Simulation summary

| Compound | Case | Theory | Remark | Calculated VBM–CBM gap [eV] |
|---|---|---|---|---|
| a (100) superlattice of rutile TiO2 and HfO2 | 1 and 1 cation planes in turn, stress-free, space group Cmm2 | LDA | not checked against measurements | 2.6 |